First-principles data

NH2/NH-terminated β-Si3N4(0001) (6.0 and 6.0 nm⁻², respectively), reaction Si-N-H* + BCl3 → Si-N-BCl2* + HCl (next cycle's ligand exchange; following N-H* + SiCl4 → N-SiCl3* + HCl and then N-SiCl3* + NH3 → N-SiCl2(NH2)* + HCl and then N-SiCl2(NH2)* + NH3 → N-SiCl(NH2)2* + HCl and then N-SiCl(NH2)2* + NH3 → N-Si(NH2)3* + HCl; the grafted Si is bonded to one NH of the surface), 1.50 nm² supercell by r²SCAN+rVV10 -> B–N interatomic distance for the new bond in the product structure 1.38 angstrom
pristine AlN(10-10), reaction B(C2H5)3(g) → B(C2H5)2* + C2H5* (dissociative adsorption; B(C2H5)2 goes to the N atom and C2H5 to the Al atom) at two bonded surface atoms (bare Al and bare N), 1.23 nm² supercell by r²SCAN+rVV10 -> B–N interatomic distance for the new bond in the product structure 1.47 angstrom, C–Al interatomic distance for the new bond in the product structure 2.01 angstrom